First-principles data

* TaVGe₂Si₂ (space group C2/m, monoclinic): PBEsol atomic volume 14.3 Å³/atom
* Hg₃ZnS₂Te₂ (space group Pmm2, orthorhombic): PBEsol atomic volume 28.0 Å³/atom